hexagonal Pd₂Si [P6̄2m], iron impurity atoms dissolved, chemical potentials bounded by the elemental phases or spontaneous vacancy formation, competing compounds not considered | r²SCAN (remark: this method missed its lab check; this route is in doubt) | equilibrium activation energy of diffusion by Pd vacancies, from its most stable site (Pd-rich) 3.87 eV | equilibrium activation energy of diffusion by Pd vacancies, from its most stable site (Si-rich) 1.44 eV